First-principles data

α-cristobalite SiO₂(101) surface with 4.9 single silanol groups per nm², V atom (in Cl2HOV; bonded to O and 2 Cl, and to O of the surface) of the adsorbed product of the step O-VCl3* + H2O → O-VCl2(OH)* + HCl (earlier: VCl4 binds at O-H and loses Cl as HCl), coverage 0.61 per nm² | HSE06 ΔSCF on r²SCAN+rVV10 geometries (remark: not checked against measurements; the product may have lower forms; less sure, as electrons probably drifted into a level that the hole pulls down; about the mean of a spin-split line; less sure for a transition metal in a compound) | V 2p3/2 XPS chemical shift with respect to V bound to O and 3 Cl in gas-phase VOCl₃ -1.90 eV